Calculated properties

PBEsol gives C2Ca (P-1) (P-1 configuration 1 prior to optimization) a formation energy of 0.07 eV/atom. Experimentally, C2Ca (C11, I4/mmm) has a formation enthalpy of -59.8 kJ/mol, or -0.207 eV/atom (298 K). PBEsol gives Fe2Ni9Pt (P4/mmm) a formation energy of -0.07 eV/atom. SevenNet-l3i5 (machine-learned potential) gives Fe5Pt3 (P4/mmm) a formation energy of -0.21 eV/atom. r²SCAN gives CoGaMo4S8 (F-43m) (remark: doubtful: it includes the strain energy of another functional's geometry) a formation energy of -0.83 eV/atom. SCAN+rVV10 predicts that CoGaO3 (P63/mmc) (remark: doubtful: it includes the strain energy of another functional's geometry) has a formation energy of -1.71 eV/atom. LAK predicts that Al4Ni3Pt (Im-3m) (remark: doubtful: it includes the strain energy of another functional's geometry) has a formation energy of -0.69 eV/atom. PET-OMat-S+D3(BJ) (machine-learned potential) predicts that Sr3Mg2Ag2As4 (P-3m1) has a formation energy of -0.86 eV/atom. WC predicts that Cl5Cs2Rh (P4/mmm) (remark: doubtful: it includes the strain energy of another functional's geometry) has a formation energy of -1.56 eV/atom. HSE06+D3(BJ) gives C4Cl6 (C2/m) a formation energy of 0.10 eV/atom. HSE06 gives CaLa2O4 (Fd-3m) a formation energy of -3.24 eV/atom. r²SCAN predicts that AlCaIn2Mg (I-4m2) has a formation energy of -0.32 eV/atom. rev-vdW-DF2 predicts that BiIn2Te4Y (P2/m) (remark: doubtful: it includes the strain energy of another functional's geometry) has a formation energy of -0.62 eV/atom. r2SCAN+rVV10 predicts that ordered Sc0.25Ga0.5Al0.25N (Pmm2) (remark: doubtful: it includes the strain energy of another functional's geometry) has a formation energy of -1.22 eV/atom. SOGGA11 gives Ag3Ga2Ni3 (Pmmm) a formation energy of -0.06 eV/atom. LDA gives In2Sn (Fm-3m) a formation energy of 0.06 eV/atom. MACE-MPA-0 (machine-learned potential) gives CrHf2N4Nb (C2/m) a formation energy of -1.23 eV/atom. rev-vdW-DF2 predicts that GeNS3 (R-3) has a formation energy of 0.19 eV/atom. vdW-DF-C09 predicts that Ge2Hf2MoTa (Pmc21) (remark: doubtful: it includes the strain energy of another functional's geometry) has a formation energy of -0.62 eV/atom. SevenNet-0 (machine-learned potential) gives Ca8F8SeTe3 (C2/m) a formation energy of -2.99 eV/atom. PET-OMat-S (machine-learned potential) gives ordered Hf0.75Ti0.25RhGe (Pm) a formation energy of -0.86 eV/atom. PBEsol predicts that antiperovskite CSc3Tl has a formation energy of -0.72 eV/atom. r2SCAN+rVV10 predicts that MoW2Se4Te2 (P3m1) has a formation energy of -0.47 eV/atom. SG4 predicts that Au2Cu3Y3 (P-62m) has a formation energy of -0.41 eV/atom. r2SCAN+D3(BJ) predicts that MoS8TaVZr (Pmm2) has a formation energy of -1.23 eV/atom. r2SCAN+D3(BJ) gives In4Hf3PbTe4 (Pm) a formation energy of -0.05 eV/atom. PBEsol predicts that ordered Ge0.5Sn0.25Si0.25O2 (Imm2) has a formation energy of -1.94 eV/atom. PBEsol gives Au2CoCu3Sn6 (P3m1) a formation energy of -0.13 eV/atom. r²SCAN gives CuMnO5P (P-1) a formation energy of -1.94 eV/atom. PET-OMat-S (machine-learned potential) gives ordered InP0.375Sb0.625 (Cm) (ordering with Cm symmetry, 42% of pairs unlike) a formation energy of -0.13 eV/atom. HSE06 gives CoGeIrV (P4mm) a formation energy of -0.09 eV/atom. MS2 gives Cs2F5KOSn (I4mm) (remark: doubtful: it includes the strain energy of another functional's geometry) a formation energy of -2.53 eV/atom. MACE-MPA-0 (machine-learned potential) gives Al5GeNi6 (Cmmm) a formation energy of -0.56 eV/atom.